Calculated properties

## isolated Au adatom on the bare AlN(10-10) surface
r²SCAN+rVV10 results
remark: this method missed its lab check on barriers
Ed (hopping, easiest direction): 0.558 eV
Ed (hopping, second easiest direction): 0.748 eV

## interstitial Cl in non-crystalline In-Zn oxide of metal ratio In:Zn = 1:3, at a site where it rests at charge -1 as a chloride ion, with Cl bonded to Zn at 2.40 Å, Zn at 2.40 Å, Zn at 2.41 Å, Zn at 2.61 Å, Fermi level at the conduction band minimum, against ½Cl2
HISS results
remark: a learned potential made the glass; not checked against measurements; one site in one model
formation energy in charge state -1: -0.65 eV

## gas-phase reaction Sb(iBu)Cl2 → SbCl2 + iBu
PBE0-D3(BJ) results
length of the Sb-C bond to the dissociating ligand before dissociation: 2.152 Å
cumulative Wiberg-Mayer bond order of the leaving ligand to the remaining fragment: 0.92
compliance-based force constant of the bond that breaks: 200 N/m
Bader charge of the leaving ligand in the reactant: -0.27 e
bond snapping energy (electronic, unrelaxed fragments): 274 kJ/mol

## clean NiAl(110) surface, C atom (bonded to 3 H and N; one of 4 alike) of intact adsorbed SiMe2(NMe2)2, adsorption density 1.08 nm⁻²
RPBE ΔSCF on r²SCAN+rVV10 geometries results
remark: its lab check passed, but had no case like this; the hole is probably overscreened in this small cell
C 1s BE (vs. EF, one-point calibration to experiment): 286.10 eV

## HCl(ads) → Cl(ads) + H(ads) on Rh(111) with 4.0 Cl atoms per nm² preadsorbed, 1.01 nm² surface supercell
harmonic transition-state theory on rev-vdW-DF2 results
remark: this method missed its lab check on clean surfaces' barriers; an adsorbed state may be short-lived; the saddle is mainly another motion than the bond's breaking
log10(kf/s⁻¹) at 200 °C: 13.0
log10(kf/s⁻¹) at 300 °C: 13.1
log10(kf/s⁻¹) at 400 °C: 13.0

## atomic I adsorbed on Si-terminated NbSi2(10-12)
rev-vdW-DF2 results
closest I(ads)–Si(surf) contact: 2.59 Å
closest I(ads)–Nb(surf) contact: 2.96 Å

## c-elemental silicon, substitutional B impurity next to a substitutional Pt impurity, charge 0, Cs but nearly C3v symmetry, local vibrational mode: the 2nd highest of 2
r²SCAN results
isotopic shift Δν in the harmonic approximation (¹⁰B relative to ¹¹B at the B atom of the defect): 20.2 1/cm

## elementary step IrH(CO)2* + * → IrH(CO)* + CO* on Ir(111)
optB88-vdW//rev-vdW-DF2 results
remark: the same calculation in rev-vdW-DF2 missed its lab check
barrier height from the adsorbed reactant to the transition state: 0.24 eV

## thermal ALD of CoAl on Al/Co-terminated CoAl(110) from CoCl2, then AlH3(N(CH3)3), doses: 10 Pa for 2 s then 100 Pa for 10 s, with 5 s purges
a mean-field microkinetic model on optB88-vdW//rev-vdW-DF2 (worse than guessing on published processes) results
remark: this model missed its lab check; growth from the precursor alone may be false; unlimited, CVD-like growth from an endless supply of gas, off the film's composition, with solid C favoured; the amount may depend on the film's assumed reach; the co-reactant alone keeps depositing its own metal
net per-cycle Al growth at 300 °C: 5e+06 atoms/nm²
net per-cycle Co growth at 300 °C: 52 atoms/nm²
net per-cycle Al growth at 400 °C: 1.1e+07 atoms/nm²
net per-cycle Co growth at 400 °C: 46 atoms/nm²

## gaseous ReOF5, name: pentafluorooxorhenium
ωB97M-V//ωB97X-D3(BJ) results
Re 5d character of the excess-electron orbital in the relaxed anion: 62 %
F 2p character of the excess-electron orbital in the relaxed anion: 34 %
proportion of the added electron's orbital lying outside the occupied shells of the free atoms at the optimized anion geometry: 4 %
r.m.s. radius of the attached electron's orbital in the geometry-optimised anion: 1.4 Å

## zinc blende GaN doped with 66.7% Sc on the cation sites, relaxed lattice parameters and positions (zero stress), one Sc32Ga16N48 SQS, no configurational averaging
r²SCAN results
remark: not checked against measurements
total energy relative to the wurtzite structure: 167.0 meV per formula unit

## gaseous Sn(SH)4
PBE0-D3(BJ) results
r(Sn-S) between the central atom and the ligand: 2.394 Å
q_IAO of the central Sn: 0.94 e
atoms-in-molecules (AIM) charge of the central Sn atom: 1.62 e